Simulation summary

We ran PBEsol on Sc-doped wurtzite AlN with Sc on 25% of cation sites ((0001) film, +1% biaxial strain, Al<sub>36</sub>Sc<sub>12</sub>N<sub>48</sub> SQS cell, homogeneous polarization switching via the h-BN-like structure) (remark: the same calculation in r2SCAN+rVV10 missed its lab check; real films switch at far lower fields) and found that its E<sub>c</sub> (intrinsic, max. path slope, forward) is 19.1 MV/cm and its intrinsic switching field from the maximum slope of the energy path, backward is 18.6 MV/cm.
When Sc-doped wurtzite GaN with Sc on 25% of cation sites ((0001) film, -2% biaxial strain, Ga<sub>36</sub>Sc<sub>12</sub>N<sub>48</sub> SQS cell, homogeneous polarization switching via the h-BN-like structure) is calculated with PBEsol (remark: the same calculation in r2SCAN+rVV10 missed its lab check; real films switch at far lower fields), the E<sub>c</sub> (intrinsic, max. path slope, forward) is 36.2 MV/cm and the intrinsic switching field from the maximum slope of the energy path, backward is 37.0 MV/cm.
We ran r²SCAN on Ga,Sc-codoped polar orthorhombic (Pca2_1) Hf<sub>0.5</sub>Zr<sub>0.5</sub>O<sub>2</sub> with Ga on 3.12% and Sc on 3.12% of the cation sites and compensating vacancies on 1.56% of the O sites (0 GPa, one Hf<sub>15</sub>Zr<sub>15</sub>GaScO<sub>63</sub> quasirandom supercell, spatially uniform +P to −P switching, cross-plane oxygen motion through Pbcm) (remark: the same calculation in r2SCAN+rVV10 missed its lab check; real films switch at far lower fields) and found that its E<sub>c</sub> (intrinsic, max. path slope, forward) is 15.8 MV/cm and its intrinsic switching field from the maximum slope of the energy path, backward is 15.9 MV/cm.
We ran r²SCAN on Sc-doped wurtzite GaN with Sc on 41.7% of cation sites ((0001) film, +1% biaxial strain, Ga<sub>28</sub>Sc<sub>20</sub>N<sub>48</sub> SQS cell, homogeneous polarization switching via the h-BN-like structure) (remark: the same calculation in r2SCAN+rVV10 missed its lab check; real films switch at far lower fields) and found that its E<sub>c</sub> (intrinsic, max. path slope, forward) is 18.2 MV/cm and its intrinsic switching field from the maximum slope of the energy path, backward is 18.3 MV/cm.
We ran LDA on polar orthorhombic (Pca21) Hf0.5Zr0.5O2 with Si on 3.12% of the cation sites (stress-free, one quasi-random Zr16Hf15SiO64 cell, uniform polarization reversal with oxygen crossing the cation planes, through Pbcm) (remark: the same calculation in r2SCAN+rVV10 missed its lab check; real films switch at far lower fields) and found that its E<sub>c</sub> (intrinsic, max. path slope, forward) is 22.8 MV/cm and its intrinsic switching field from the maximum slope of the energy path, backward is 19.7 MV/cm.
We ran r²SCAN+rVV10 on wurtzite Ga0.75Sc0.25N with B on 4.17% of the cation sites (stress-free, one quasi-random Ga34Sc12B2N48 cell, uniform polarization reversal through the layered hexagonal structure) (remark: this method missed its lab check; real films switch at far lower fields) and found that its E<sub>c</sub> (intrinsic, max. path slope, forward) is 22.6 MV/cm and its intrinsic switching field from the maximum slope of the energy path, backward is 22.9 MV/cm.
When polar orthorhombic (Pca21) ZrO2 with Gd on 6.25% of the cation sites, Ti on 3.12% of the cation sites and compensating vacancies on 1.56% of the O sites (stress-free, one quasi-random Zr29Gd2TiO63 cell, uniform polarization reversal with oxygen crossing the cation planes, through Pbcm) is calculated with r²SCAN+rVV10 (remark: this method missed its lab check; real films switch at far lower fields), the E<sub>c</sub> (intrinsic, max. path slope, forward) is 13.3 MV/cm and the intrinsic switching field from the maximum slope of the energy path, backward is 14.3 MV/cm.
When Y,Ta-codoped polar orthorhombic HfO<sub>2</sub> (Pca2₁) with 6.25% Y and 6.25% Ta on the cation sites (mechanically free, single SQS configuration Hf<sub>28</sub>Y<sub>2</sub>Ta<sub>2</sub>O<sub>64</sub>, uniform polarization flip, spacer layers turn polar and polar layers turn into spacers) is calculated with r²SCAN+rVV10 (remark: this method missed its lab check; another path to the same state is lower; real films switch at far lower fields), the E<sub>c</sub> (intrinsic, max. path slope, forward) is 15.2 MV/cm and the intrinsic switching field from the maximum slope of the energy path, backward is 15.2 MV/cm.